DFT results

- α-cristobalite SiO2(101) with 4.9 single silanols per nm², C atom (in a molecule with no bond to the surface; bonded to O and 2 C; one of 4 alike) of intact adsorbed Ni(acac)2, coverage 0.61 per nm²: PBEsol ΔSCF on r²SCAN+rVV10 geometries (remark: not checked against measurements; less sure, as electrons probably drifted into a level that the hole pulls down) core-level C 1s binding-energy shift (relative to C bonded to O and 2 C in gaseous Ni(acac)2) 0.61 eV
- hydroxylated monoclinic HfO2(-111), with 2.3 terminal OH and 2.3 bridging OH per nm², C atom (in C4H12N2Sn; bonded to 3 H and N; one of 4 alike) of the adsorbed product of the step O-H* + O-Sn(NMe2)3* → (O)2Sn(NMe2)2* + HNMe2 (earlier: Sn(NMe2)4 binds at O-H and loses NMe2 as HNMe2), coverage 0.76 per nm²: r²SCAN ΔSCF on r²SCAN+rVV10 geometries (remark: not checked against measurements; the product may have lower forms) core-level C 1s binding-energy shift (relative to C bonded to 3 H and N in gaseous Sn(NMe2)4) -0.40 eV, initial-state part of the C 1s shift (relative to C bonded to 3 H and N in gaseous Sn(NMe2)4) 0.76 eV, final-state (screening) part of the C 1s shift (relative to C bonded to 3 H and N in gaseous Sn(NMe2)4) -1.16 eV